DFT results

Task: estimate the HLE17 result for the (100) surface plane of yttrium scandium telluride YScTe (space group P4/nmm, tetragonal) (thickness t = 8.4 Å).
Answer: work function 3.81 eV

Task: estimate the HSE06 hybrid DFT result for the (100) surface plane of intermetallic TiAg4 (space group I4/m, tetragonal) (thickness t = 16.1 Å).
Answer: work function 4.25 eV

Q: What does r2SCAN+SOC give for the (100) surface plane of LaRhPdSbAs (space group P4/nmm, tetragonal) (thickness t = 8.9 Å)?
A: The work function is 4.13 eV.

Task: estimate the DFT-LDA result for the (110) surface plane of Ag3Br2Cl2 (space group P-1, triclinic) (thickness t = 9.2 Å).
Answer: work function 6.46 eV

Task: estimate the HSE06 hybrid DFT result for the (001) surface of IrPt8 (space group I4/mmm) (7.8 Å film).
Answer: work function 5.79 eV

Task: estimate the DFT (PBEsol) result for the (10-10) surface of YbAuIn (space group P-62m) (13.5 Å film).
Answer: work function 3.37 eV

Task: estimate the r2SCAN+D3(BJ) result for the (100) surface plane of intermetallic SrCuZn3 (space group Cmcm, orthorhombic) (thickness t = 6.0 Å).
Answer: work function 3.45 eV

Task: estimate the optPBE-vdW result for a neutral V vacancy in a sheet of VSe2 (36-atom cell).
Answer: work function 5.17 eV

Task: estimate the DFT (PBEsol) result for the (010) surface plane of intermetallic Co2Pt2NiAl (space group C2/m, monoclinic) (thickness t = 7.4 Å).
Answer: work function 5.02 eV

Task: estimate the r2SCAN meta-GGA result for the (100) surface plane of niobium manganese phosphide NbMn4P2 (space group P42/mnm, tetragonal) (thickness t = 6.7 Å) (remark: doubtful).
Answer: work function 3.84 eV

Task: estimate the HSE06 hybrid DFT result for the (001) surface plane of ruthenium palladium nickel germanide RuPd2NiGe2 (space group P42/nmc, tetragonal) (thickness t = 6.4 Å).
Answer: work function 4.69 eV

Task: estimate the DFT (PBEsol) result for the (110) surface plane of intermetallic MoNi2Cu (space group P4/mmm, tetragonal) (thickness t = 7.3 Å).
Answer: work function 4.66 eV

Task: estimate the r2SCAN+SOC result for the (11-20) surface plane of hafnium titanium nitride HfTiN2 (space group P63/mmc, hexagonal) (thickness t = 4.6 Å).
Answer: work function 3.32 eV

Q: What does r2SCAN meta-GGA give for the (100) surface plane of intermetallic Mg2LaZn2 (space group I4/mmm, tetragonal) (thickness t = 8.6 Å)?
A: The work function is 3.32 eV.

Task: estimate the r2SCAN meta-GGA result for the (101) surface plane of intermetallic Ta4NbMo5 (space group P4/mmm, tetragonal) (thickness t = 9.4 Å).
Answer: work function 3.89 eV

Q: What does vdW-DF3-opt1 give for the (110) surface plane of intermetallic Ti3MnPd4 (space group P4/mmm, tetragonal) (thickness t = 8.7 Å)?
A: The work function is 4.64 eV.

Task: estimate the r2SCAN meta-GGA result for the (110) surface of Pd7Al3 (space group C2/m) (11.6 Å film).
Answer: work function 4.58 eV

Q: What does r2SCAN+SOC give for the (110) surface plane of intermetallic TaRh2Al (space group P4/mmm, tetragonal) (thickness t = 10.2 Å)?
A: The work function is 4.68 eV.

Task: estimate the HSE06 hybrid DFT result for the (10-10) surface plane of indium bismuth oxide InBiO2 (space group P63/mmc, hexagonal) (thickness t = 8.7 Å) (remark: doubtful: the k-mesh, or the interpolation on it, may be too coarse).
Answer: work function 4.21 eV

Task: estimate the OFR2 result for the (110) surface plane of MnP-type palladium monosilicide (thickness t = 7.3 Å).
Answer: work function 4.58 eV

Q: What does r2SCAN meta-GGA give for the (110) surface plane of intermetallic TiMnRuSn (space group F-43m, cubic) (thickness t = 6.5 Å) (remark: doubtful)?
A: The work function is 4.36 eV.

Q: What does HSE06 hybrid DFT give for the (100) surface plane of intermetallic Cu5In (space group Cmmm, orthorhombic) (thickness t = 5.7 Å)?
A: The work function is 4.26 eV.

Q: What does r2SCAN meta-GGA give for the (001) surface plane of intermetallic TaW6 (space group I4/mmm, tetragonal) (thickness t = 11.1 Å)?
A: The work function is 4.08 eV.

Q: What does r2SCAN meta-GGA give for the (110) surface plane of intermetallic PdAgZn2 (space group Fm-3m, cubic) (thickness t = 10.8 Å)?
A: The work function is 4.58 eV.